Computed values

## Al-substituted InAs (F-43m, 1.56% Al occupancy on the In site, 2.8×10²⁰ cm⁻³), neutral dopants in a periodic supercell, lattice constants fixed at the undoped r2SCAN+rVV10 values, without SOC
TASK on r2SCAN geometries results
remark: the same calculation in HSE06 missed its lab check
computed bandgap shift upon doping, measured between the host-like band edges: 0.021 eV

## heavily oxygen-doped BP (F-43m, 2.7×10²¹ dopant atoms/cm³ on 6.25% of the phosphorus sites), neutral impurities periodically arranged on sites of 3m symmetry, undoped crystal's r2SCAN cell dimensions, no spin-orbit interaction
r2SCAN results
remark: not checked against measurements; other states lie between the host-like edges
computed bandgap shift upon doping, measured between the host-like band edges: 0.217 eV

## BP (F-43m) with Te on 1.56% of the P sites (6.7×10²⁰ cm⁻³), periodic array of neutral dopants, at the undoped r2SCAN lattice, no spin-orbit coupling
LAK on r2SCAN geometries results
remark: the same calculation in HSE06 missed its lab check
computed bandgap shift upon doping, measured between the host-like band edges: -0.041 eV

## crystalline InAlP₂ (P-4m2) with 6.8×10²⁰ cm⁻³ of Zn impurities at 6.25% In-site occupancy, ordered alloy, periodically repeated neutral dopants, lattice constants fixed at the undoped r2SCAN values, no SOC
r2SCAN results
remark: the same calculation in HSE06 missed its lab check
computed bandgap shift upon doping, measured between the host-like band edges: -0.007 eV

## 2H-MoTe₂ (P63/mmc) substitutionally doped with rhenium to 4.1×10²⁰ cm⁻³ (3.12% of the molybdenum sites), layered bulk, q = 0 dopants in a periodic supercell, cell fixed at the host r2SCAN+rVV10 lattice, dopant site mm2, spin-orbit coupling not included
LAK on r2SCAN+rVV10 geometries results
remark: not checked against measurements; another form is close in energy, and other methods may prefer it; other states lie between the host-like edges
computed bandgap shift upon doping, measured between the host-like band edges: -0.003 eV

## crystalline InAlP₂ (P-4m2) with 3.4×10²⁰ cm⁻³ of Zn impurities at 3.12% In-site occupancy, ordered alloy, periodically repeated neutral dopants, lattice constants fixed at the undoped r2SCAN values, no SOC
r2SCAN results
remark: the same calculation in HSE06 missed its lab check
computed bandgap shift upon doping, measured between the host-like band edges: -0.013 eV

## heavily magnesium-doped SiGe (F-43m, 1.5×10²¹ dopant atoms/cm³ on 6.25% of the silicon sites), ordered alloy, periodically repeated neutral dopants, lattice constants fixed at the undoped r2SCAN values, no SOC
TASK on r2SCAN geometries results
remark: the same calculation in HSE06 missed its lab check
computed bandgap shift upon doping, measured between the host-like band edges: -0.270 eV

## GaAlAs₂ (space group P-4m2) with 6.25% of the As atoms replaced by Si (1.4×10²¹ cm⁻³), ordered alloy, periodically repeated neutral dopants, lattice constants fixed at the undoped r2SCAN values, no SOC
TASK on r2SCAN geometries results
remark: the same calculation in HSE06 missed its lab check
computed bandgap shift upon doping, measured between the host-like band edges: -0.103 eV

## Sb-substituted CdTe (F-43m, 6.25% Sb occupancy on the Te site, 9.0×10²⁰ cm⁻³), neutral dopants in a periodic supercell, lattice constants fixed at the undoped r2SCAN+rVV10 values, without SOC
LAK on r2SCAN geometries results
remark: the same calculation in HSE06 missed its lab check
computed bandgap shift upon doping, measured between the host-like band edges: -0.130 eV

## wurtzite CdSe (P6₃mc) in which 2.78% of the Se sites hold Br, a dopant density of 4.9×10²⁰ cm⁻³, neutral dopants in a periodic supercell, lattice constants fixed at the undoped r2SCAN+rVV10 values, without SOC
TASK on r2SCAN geometries results
remark: the same calculation in HSE06 missed its lab check
computed bandgap shift upon doping, measured between the host-like band edges: -0.038 eV

## Cd-substituted GaSb (F-43m, 3.12% Cd occupancy on the Ga site, 5.5×10²⁰ cm⁻³), neutral dopants in a periodic supercell, lattice constants fixed at the undoped r2SCAN+rVV10 values, without SOC
LAK on r2SCAN geometries results
remark: the same calculation in HSE06 missed its lab check
computed bandgap shift upon doping, measured between the host-like band edges: -0.043 eV

## AlP (F-43m) with Sn on 1.56% of the Al sites (3.8×10²⁰ cm⁻³), periodic array of neutral dopants, at the undoped r2SCAN lattice, no spin-orbit coupling
HSE06 on r2SCAN geometries results
remark: this method missed its lab check
computed bandgap shift upon doping, measured between the host-like band edges: -0.032 eV

## 2H-MoSe₂ (P63/mmc) substitutionally doped with tellurium to 3.2×10²⁰ cm⁻³ (1% of the selenium sites), bulk layered structure, periodically repeated neutral impurities, r2SCAN+rVV10 lattice of the pure host, spin-orbit coupling not included
TASK on r2SCAN+rVV10 geometries results
remark: the same calculation in HSE06 missed its lab check
computed bandgap shift upon doping, measured between the host-like band edges: -0.009 eV

## HfS2 (P-3m1) with Re on 11.1% of the Hf sites (1.7×10²¹ cm⁻³), bulk layered crystal, periodic array of neutral dopants, at the undoped r2SCAN+rVV10 lattice, no spin-orbit coupling
HSE06 on r2SCAN+rVV10 geometries results
remark: not checked against measurements; other states lie between the host-like edges
computed bandgap shift upon doping, measured between the host-like band edges: 0.001 eV
computed lowest unoccupied minus highest occupied band energy in the doped supercell over the k-point set: 1.623 eV

## 2H-MoTe₂ (P63/mmc) substitutionally doped with arsenic to 2.6×10²⁰ cm⁻³ (1% of the tellurium sites), bulk layered structure, periodically repeated neutral impurities, r2SCAN+rVV10 lattice of the pure host, spin-orbit coupling not included
r2SCAN on r2SCAN+rVV10 geometries results
remark: the same calculation in HSE06 missed its lab check
computed bandgap shift upon doping, measured between the host-like band edges: -0.046 eV

## InAlP₂ (space group P-4m2) with 12.5% of the Al atoms replaced by Si (1.4×10²¹ cm⁻³), ordered alloy, periodically repeated neutral dopants, lattice constants fixed at the undoped r2SCAN values, no SOC
TASK on r2SCAN geometries results
remark: the same calculation in HSE06 missed its lab check; the band edge that is followed isn't the host's outermost in this method
computed bandgap shift upon doping, measured between the host-like band edges: -0.096 eV